Calculated properties

Formula, Space group, System, Method, Largest shift of a host atom [Å]
C3NTi4, "Pm-3m, #221", "neutral oxygen interstitial, 32-atom simulation cell", PBEsol, 0.214